Formula; Functional; Remark; Result
Fm-3m Au(111) on I4/mcm Hf2Ge(112); r2SCAN+rVV10; -; "work of separation 3.58 J/m²; shortest distance across 2.58 Å; contact potential 1.97 eV"
hexagonal C(0001)/Au₂O₃(010) interface, lattice match 2; r2SCAN+rVV10; this method failed a lab check: work of separation; work of separation 0.506 J/m²
LiH(100)/CaHCl(001) interface, lattice match 2; r2SCAN+rVV10; -; "work of separation 0.223 J/m²; shortest distance across 2.87 Å; interface dipole 0.256 eV"
Ag(100)/LaOS(110) interface, lattice match 3; r2SCAN+rVV10; this method failed a lab check: work of separation; work of separation 0.771 J/m²
Im-3m Na(100) on Cmcm HfGe2(010); r2SCAN+rVV10; -; "work of separation 1.32 J/m²; shortest distance across 2.89 Å; contact potential -2.63 eV"
PdTe₂(0001)/Ba₂BiSbO₆(0001) interface; r2SCAN+rVV10; this method failed a lab check: work of separation; work of separation 0.342 J/m²
IrGe₄(0001)/YMg(111) interface; r2SCAN+rVV10; -; "work of separation 3.36 J/m²; shortest distance across 2.62 Å; contact potential 1.81 eV"
PtSi(101)/InGaAs₂(112) [zincblende (110)] interface; r2SCAN+rVV10; this method failed a lab check: work of separation; work of separation 1.36 J/m²
Cu₃Al(001)/LaRh(010) interface; r2SCAN+rVV10; -; "work of separation 2.33 J/m²; shortest distance across 2.57 Å; contact potential 1.68 eV"
Os(0001)/rock salt-type MgO(001); r2SCAN+rVV10; this method failed a lab check: a work of adhesion's change between two substrates; "work of separation 0.730 J/m²; work of adhesion (at most twice the metal's surface energy) 0.726 J/m²; contact angle 143 degrees"
SrNb₄O₆(001)/CaIn₂P₂(0001) interface, lattice match 2; r2SCAN+rVV10; this method failed a lab check: work of separation; work of separation 1.08 J/m²
SrN₂O₆(110)/AlP(110) interface, lattice match 2; r2SCAN+rVV10; -; "work of separation 0.581 J/m²; shortest distance across 1.93 Å; interface dipole -1.43 eV"
CaB₂O₄(001)/CaS(100) interface; r2SCAN+rVV10; -; "work of separation 0.567 J/m²; shortest distance across 2.35 Å; interface dipole -0.109 eV"
W₂C(010)/TbMg(111) interface; r2SCAN+rVV10; -; "work of separation 4.24 J/m²; shortest distance across 2.17 Å"
AgIn₅Se₈(001)/cubic SrZrO₃(100) interface; r2SCAN+rVV10; -; "work of separation 0.606 J/m²; shortest distance across 2.20 Å; interface dipole -0.135 eV"
ScRh₃(100)/RbF(100) interface; r2SCAN+rVV10; this method failed a lab check: work of separation; work of separation 0.911 J/m²